Within r2SCAN, Li2AuAl in F-43m is found to have a density of 6.73 g/cm3, a formation energy ΔE$_{cp}$ relative to the most competing phases of -43 meV/atom, a cohesion energy of 3.07 eV per atom and a DOS at the Fermi level of 0.29 per eV per atom.
Within HSE06, CuBr in Fm$\bar{3}$m is found to have a computed electronic band gap of 1.98 eV. In experiments on CuBr (cubic, F-43m), the band gap is 2.94 eV (293 K).
Al$_{3}$BC$_{3}$ in P6$_{3}$/mmc was studied in HSE06, where its computed smallest direct band-gap energy E$_{g}$,dir equals 3.22 eV.
Within r2SCAN, Mg2Ti4C3O3 in Pmma is found to have a density of 4.54 g/cm3, a formation energy ΔE$_{cp}$ relative to the most competing phases of 67 meV/atom, a cohesion energy of 6.39 eV per atom and a DOS at the Fermi level of 0.16 per eV per atom.
Within r2SCAN+rVV10, TlScTe$_{2}$ in I4/mcm is found to have a formation energy per atom of -0.91 eV per atom.
Within rev-vdW-DF2, CsKSn$_{2}$P$_{2}$ in P6$_{3}$/mmc is found to have a computed electronic band gap of 0.33 eV.
ZrNiAl in P$\bar{6}$2m was studied in r2SCAN+rVV10, where its mean atomic volume equals 15.7 A^3/atom.
ThPb in Fm$\bar{3}$m was studied in r2SCAN+rVV10, where its density equals 10.86 g/cm3, its formation energy ΔE$_{cp}$ relative to the most competing phases equals 25 meV/atom, its cohesion energy equals 5.19 eV per atom and its DOS at the Fermi level equals 0.25 per eV per atom. When ThPb (tetragonal, related to α-ThSi2, I41/amd) is measured, the density is 12.51 g/cm³ (X-ray density, X-ray powder diffraction).
RbCr$_{3}$As$_{3}$ in P2$_{1}$/m (treated as non-magnetic) was studied in r2SCAN, where its density equals 4.94 g/cm3, its cohesion energy equals 3.00 eV per atom and its DOS at the Fermi level equals 0.284 per eV per atom.
RhPd$_{4}$InSe in P4/mmm was studied in r2SCAN, where its formation energy per atom equals -0.35 eV per atom.
Within r2SCAN, of the electrons alone, at long wavelengths, I$_{2}$O$_{5}$ in Pbcn is found to have a Δn of 0.262 and a refractive index of 2.158.
Within r2SCAN+rVV10, Lu$_{3}$Sn$_{2}$Ge$_{3}$ in Cmcm is found to have a computed electronic band gap of 0.00 eV.
Within derived from HSE06 and from r2SCAN's bands fitted to HSE06's (with spin-orbit coupling), ZnBe$_{4}$S$_{5}$ in Cm (temperature: 300, bands: hse06, carriers: holes, doping: 19) is found to have a computed electronic band gap E$_{g}$ with SOC included of 3.94 eV.
Within r2SCAN, Mg2PtSi in P63/mmc (element: Pt) is found to have an avg. screening shift (Pt 4f7/2) of 0.80 eV.
LiBaSn3 in I4mm was studied in phonons alone in r2SCAN, at 300 K, where its r2SCAN electron mean free path at 300 K equals 7.3 nm.
Ti(N$_{3}$)Cl$_{3}$ in Cm was studied in r2SCAN+rVV10, where its density equals 2.46 g/cm3, its formation energy ΔE$_{cp}$ relative to the most competing phases equals 336 meV/atom and its cohesion energy equals 4.17 eV per atom.
Within r2SCAN, LiVSe$_{2}$ in P6$_{3}$/mmc is found to have a density of 5.01 g/cm3 and a cohesion energy of 3.94 eV per atom.
Within HSE06, CsTaI$_{6}$ in R$\bar{3}$ is found to have a computed smallest direct band-gap energy E$_{g}$,dir of 1.98 eV.
ScTiNi$_{2}$P$_{2}$ in P2$_{1}$/m was studied in r2SCAN, where its formation energy per atom equals -1.19 eV per atom.
SiOS in I2$_{1}$2$_{1}$2$_{1}$ was studied in r2SCAN, where its density equals 2.28 g/cm3, its formation energy ΔE$_{cp}$ relative to the most competing phases equals 110 meV/atom and its cohesion energy equals 5.27 eV per atom.
Within PBEsol+DMFT at 600 K with a fixed double counting, paramagnetic, Ti$_{2}$CuSb$_{3}$ in P$\bar{4}$m2 (double counting: fixed, kelvin: 600) is found to have a PM-state E$_{gap}$ (DMFT) of 0.0 eV, a m*/m$_{DFT}$ from DMFT of 1.2, a DMFT electronic specific heat coefficient per formula unit of 15.7 mJ/(mol K²), a largest persistent on-site moment along one axis in the paramagnetic DMFT solution of 0.3 μB and a highest DMFT-calculated instantaneous local moment along the quantization axis of 1.67 μB.
Ra$_{3}$Al$_{2}$N$_{4}$ in Pnna was studied in PBEsol, of the electrons alone, at long wavelengths, where its refractive index equals 2.655 and its Δn equals 0.127.
Within r2SCAN, Sr$_{2}$Mn$_{2}$SbAsF$_{2}$ in P4mm (remark: or more) is found to have a hole effective mass in the heaviest direction of 50 m₀.
K$_{2}$GeTe$_{3}$ in C2/m was studied in r2SCAN+rVV10, where its computed smallest direct band-gap energy E$_{g}$,dir equals 0.60 eV.